{"formula": "PdTeSe4", "sg": "#10", "xc": "DFT (PBEsol)", "remark": "doubtful: the cell and its end members may not have kept one structure", "energy of mixing from PdTe5 and PdSe5 in the P2/m structure [meV/atom]": -14.52}